Calculated properties

transition-state theory on PBEsol with r2SCAN+rVV10's prefactor gives a single Co adatom on Cu(100) with In in a quarter of its top layer (remark: not checked against measurements; the adatom is metastable, as it's lower once it enters or rearranges the surface; the added element's arrangement is assumed) a hop frequency per pathway in the easiest direction at 25 °C of 27 s⁻¹, a hop frequency per pathway in the easiest direction at 100 °C of 4900 s⁻¹, a hop frequency per pathway in the easiest direction at 250 °C of 1.9e+06 s⁻¹ and a hop frequency per pathway in the easiest direction at 400 °C of 5.1e+07 s⁻¹.
transition-state theory on PBEsol with r2SCAN+rVV10's prefactor predicts that a single Mo adatom on two layers of pseudomorphic Pd on Ru(0001) (remark: not checked against measurements; functionals disagree on its spin; the added element's arrangement is assumed; only a scale, as the barrier is under 3 kT) has a hop frequency per pathway in the easiest direction at 25 °C of 2.3e+11 s⁻¹, a hop frequency per pathway in the easiest direction at 100 °C of 3.6e+11 s⁻¹, a hop frequency per pathway in the easiest direction at 250 °C of 6.1e+11 s⁻¹ and a hop frequency per pathway in the easiest direction at 400 °C of 8.1e+11 s⁻¹.